1. RbScTl$_2$Cl$_6$ (R3), thallium-site cobalt (site 1 of 2), 1 in 6: DFT (PBEsol) net spin moment of the cell 2 μB, largest spin moment on one atom 1.871 μB
2. W$_2$Se$_3$Te (P-6m2), neutral vacancy on the tungsten sublattice (site 3 of 3), 36-atom cell: M11 (remark: doubtful: the moment doesn't fit the electron count, so bands are partly filled on this k-mesh) net spin moment of the cell 1.778 μB, largest spin moment on one atom 0.408 μB
3. PbAl2TiO6 (C2/c), neutral H interstitial, 40-atom cell: DFT (PBEsol) net spin moment of the cell 1 μB, largest spin moment on one atom 0.139 μB
4. Na2YScSe4 (P2/m), neutral Y vacancy, 32-atom cell: r2SCAN+D3(BJ) (remark: doubtful: the moment doesn't fit the electron count, so bands are partly filled on this k-mesh) net spin moment of the cell 2.667 μB, largest spin moment on one atom 0.386 μB
5. Sc$_3$Co$_2$Ga (P4/mmm), cobalt-site manganese, 1 in 8: HSE06 hybrid DFT (remark: doubtful) net spin moment of the cell 8.789 μB
6. Mg$_2$InAl$_3$O$_8$ (C2/m), neutral vacancy on the magnesium sublattice, 28-atom cell: DFT (PBEsol) net spin moment of the cell 2 μB, largest spin moment on one atom 0.352 μB
7. zirconium triselenide (P2$_1$/m), selenium-site titanium (site 3 of 3), 1 in 24: HSE03 net spin moment of the cell 2.577 μB, largest spin moment on one atom 1.359 μB
8. RaPdO$_2$ (Cmcm), oxygen-site nitrogen, 1 in 16: r2SCAN+D3(BJ) net spin moment of the cell 1 μB, largest spin moment on one atom 0.555 μB
9. MgSc$_6$SnN$_8$ (P-42m), neutral vacancy on the nitrogen sublattice (next to 1 Mg and 3 Sc), 32-atom cell: MS1 net spin moment of the cell 1 μB, largest spin moment on one atom 0.100 μB
10. Mg3Cd4S4Se3 (P1), Bi substituting for S (next to 1 Cd and 3 Mg), 1 in 8: r2SCAN meta-GGA net spin moment of the cell 0.999 μB, largest spin moment on one atom 0.338 μB
11. brownmillerite-type dicalcium aluminate, aluminum-site rhenium (4-fold site), 1 in 8: DFT (PBEsol) net spin moment of the cell 2 μB
12. K$_3$Ta$_2$NbO$_9$ (Cmmm), neutral fluorine interstitial, 30-atom cell: r2SCAN+rVV10 (remark: doubtful: the cell isn't fully relaxed) net spin moment of the cell 1 μB, largest spin moment on one atom 0.694 μB
13. MgBeZn2Te4 (P3m1), Sb substituting for Zn (site 1 of 2), 1 in 8: DFT (PBEsol) (remark: doubtful: the cell isn't fully relaxed) net spin moment of the cell 0.883 μB, largest spin moment on one atom 0.262 μB
14. chalcopyrite silver indium sulfide, silver-site iridium, 1 in 8: r2SCAN meta-GGA (remark: doubtful: the moment doesn't fit the electron count, so bands are partly filled on this k-mesh) net spin moment of the cell 1.259 μB, largest spin moment on one atom 0.662 μB
15. CaCrP$_2$O$_7$ (P-1), neutral vacancy on the oxygen sublattice (site 1 of 7), 44-atom cell: r2SCAN+rVV10 (remark: not the ground state) net spin moment of the cell 16 μB, largest spin moment on one atom 3.305 μB
16. CaI2 (R-3m), Se substituting for I, 1 in 24: r2SCAN meta-GGA net spin moment of the cell 1 μB
17. Sn5Ge11 (P-4m2), neutral Sn vacancy (site 2 of 3), 32-atom cell: DFT (PBEsol) (remark: doubtful) net spin moment of the cell 0.354 μB, largest spin moment on one atom 0.044 μB
18. β-KP$_2$BiSe$_6$, bismuth-site tin, 1 in 4: r2SCAN+rVV10 net spin moment of the cell 1 μB, largest spin moment on one atom 0.157 μB
19. ScAuOSe (P2$_1$), neutral selenium antisite on the gold site (6-fold site), 32-atom cell: DFT (PBEsol) (remark: doubtful: the cell, or its vacuum, may be too small for this result) net spin moment of the cell 0.333 μB, largest spin moment on one atom 0.085 μB
20. ZnTe (F-43m), Ti substituting for Zn, 1 in 16: DFT (PBEsol) net spin moment of the cell 2 μB, largest spin moment on one atom 1.488 μB
21. tavorite-type LiNiSO$_4$F, neutral vacancy on the oxygen sublattice (site 2 of 4), 32-atom cell: r2SCAN+rVV10 net spin moment of the cell 0.000 μB, largest spin moment on one atom 1.727 μB
22. CdZn$_6$O$_7$ (C2), oxygen-site nitrogen (site 1 of 4), 7.14% N: DFT (PBEsol) (remark: doubtful: the moment doesn't fit the electron count, so bands are partly filled on this k-mesh) net spin moment of the cell 0.875 μB, largest spin moment on one atom 0.301 μB
23. Al7PAs6 (R3m), neutral As vacancy (site 4 of 6), 42-atom cell: DFT (PBEsol) (remark: doubtful: the moment doesn't fit the electron count, so bands are partly filled on this k-mesh) net spin moment of the cell 0.754 μB, largest spin moment on one atom 0.060 μB
24. Zn$_6$S$_5$Te (R3), sulfur-site phosphorus (site 3 of 3), 1 in 20: HSE06 hybrid DFT (remark: doubtful) net spin moment of the cell 1 μB